DFT results

r2SCAN gives Mg2CaSi2 [I4/mmm] a plasma frequency of 3.34 eV, a rms Fermi velocity of 5.71 ×10⁵ m/s, a resistivity times mean free path of 26.9 ×10⁻¹⁶ Ω m², a lowest plasma frequency of 3.28 eV, a highest plasma frequency of 3.46 eV and a resistivity times mean free path along best axis of 24.6 ×10⁻¹⁶ Ω m².
r2SCAN gives PdIr4Y5 [P4/mmm] a plasma frequency of 4.18 eV, a rms Fermi velocity of 6.20 ×10⁵ m/s, a resistivity times mean free path of 19.5 ×10⁻¹⁶ Ω m², a lowest plasma frequency of 3.55 eV, a highest plasma frequency of 5.20 eV and a resistivity times mean free path along best axis of 14.2 ×10⁻¹⁶ Ω m².
r2SCAN predicts that MgFe4Ge6 [I-42m] has a plasma frequency of 0.39 eV, a rms Fermi velocity of 1.10 ×10⁵ m/s, a resistivity times mean free path of 389 ×10⁻¹⁶ Ω m², a lowest plasma frequency of 0.38 eV, a highest plasma frequency of 0.41 eV and a resistivity times mean free path along best axis of 382 ×10⁻¹⁶ Ω m².
r2SCAN gives Cu2Ni5Ta [I4/mmm] a plasma frequency of 2.99 eV, a rms Fermi velocity of 2.93 ×10⁵ m/s, a resistivity times mean free path of 18.5 ×10⁻¹⁶ Ω m², a lowest plasma frequency of 2.76 eV, a highest plasma frequency of 3.42 eV and a resistivity times mean free path along best axis of 16.7 ×10⁻¹⁶ Ω m².
r2SCAN gives Ru2Ca2As2N [C2/m] a plasma frequency of 2.91 eV, a rms Fermi velocity of 3.57 ×10⁵ m/s, a resistivity times mean free path of 22.6 ×10⁻¹⁶ Ω m², a lowest plasma frequency of 1.48 eV, a highest plasma frequency of 3.58 eV and a resistivity times mean free path along best axis of 15.1 ×10⁻¹⁶ Ω m².
r2SCAN gives Zn3Pd [Pmmn] a plasma frequency of 7.33 eV, a rms Fermi velocity of 10.8 ×10⁵ m/s, a resistivity times mean free path of 10.5 ×10⁻¹⁶ Ω m², a lowest plasma frequency of 6.32 eV, a highest plasma frequency of 8.97 eV and a resistivity times mean free path along best axis of 7.21 ×10⁻¹⁶ Ω m².
r2SCAN gives Sc5O5N [C2/m] a plasma frequency of 4.23 eV, a rms Fermi velocity of 5.58 ×10⁵ m/s, a resistivity times mean free path of 15.9 ×10⁻¹⁶ Ω m², a lowest plasma frequency of 3.53 eV, a highest plasma frequency of 4.85 eV and a resistivity times mean free path along best axis of 12.8 ×10⁻¹⁶ Ω m².
r²SCAN+rVV10 gives Ag2KSbBr8 [P-1] a plasma frequency of 1.42 eV, a rms Fermi velocity of 2.65 ×10⁵ m/s, a resistivity times mean free path of 70.3 ×10⁻¹⁶ Ω m², a lowest plasma frequency of 0.36 eV, a highest plasma frequency of 2.24 eV and a resistivity times mean free path along best axis of 30.3 ×10⁻¹⁶ Ω m².
r2SCAN gives Ga5Ru6Hf [Cmmm] a plasma frequency of 4.47 eV, a rms Fermi velocity of 3.65 ×10⁵ m/s, a resistivity times mean free path of 10.5 ×10⁻¹⁶ Ω m², a lowest plasma frequency of 3.98 eV, a highest plasma frequency of 4.73 eV and a resistivity times mean free path along best axis of 9.57 ×10⁻¹⁶ Ω m².
r2SCAN gives Rh3MgLa2P4 [P-4m2] a plasma frequency of 3.94 eV, a rms Fermi velocity of 5.59 ×10⁵ m/s, a resistivity times mean free path of 18.5 ×10⁻¹⁶ Ω m², a lowest plasma frequency of 2.50 eV, a highest plasma frequency of 4.49 eV and a resistivity times mean free path along best axis of 14.5 ×10⁻¹⁶ Ω m².
r2SCAN gives CoFe4Hf5 [P4/mmm] a plasma frequency of 3.03 eV, a rms Fermi velocity of 3.74 ×10⁵ m/s, a resistivity times mean free path of 22.0 ×10⁻¹⁶ Ω m², a lowest plasma frequency of 2.43 eV, a highest plasma frequency of 3.29 eV and a resistivity times mean free path along best axis of 18.9 ×10⁻¹⁶ Ω m².
r2SCAN predicts that Ni3Zr2Sc [P4/mmm] has a plasma frequency of 5.23 eV, a rms Fermi velocity of 4.35 ×10⁵ m/s, a resistivity times mean free path of 8.25 ×10⁻¹⁶ Ω m², a lowest plasma frequency of 4.26 eV, a highest plasma frequency of 5.65 eV and a resistivity times mean free path along best axis of 7.17 ×10⁻¹⁶ Ω m².